Calculated properties

amorphous Ga-Zn oxide (Ga:Zn = 5:1), Ga atom (with a share of the trapped electrons; neighbours O at 1.86, 1.86 and 1.91 Å; nearest metal Ga at 2.40 Å; 1.43 Å from the defect) at an O vacancy (charge 0; the missing O was bonded to 3 Ga; nearest metals Ga at 1.4 Å, Ga at 1.6 Å, Ga at 2.6 Å, Ga at 3.3 Å and Ga at 3.3 Å) | LAK ΔSCF on r²SCAN geometries (remark: not checked against measurements; a learned potential made the glass; includes a lasting rearrangement of the glass) | core-electron binding energy shift ΔCEBE of Ga 2p from the Ga mean in the defect-free film: -0.26 eV